Computed values

4H-silicon carbide, chlorine dopant on a carbon site paired with antisite silicon on the carbon sublattice, 4H polytype, charge +2, spin 1/2, on the hexagonal site of C and the quasi-cubic site of C, about Cs symmetry, nucleus: C with 4 Si at 1.87 to 1.89 Å, 4.38 Å from the atom with the most spin / HSE06 / principal ¹³C hyperfine value (smallest in size): 22.9 MHz / principal ¹³C hyperfine value (middle in size): 23.0 MHz / principal ¹³C hyperfine value (largest in size): 27.8 MHz / core-polarization part of the isotropic ¹³C hyperfine coupling: -1.13 MHz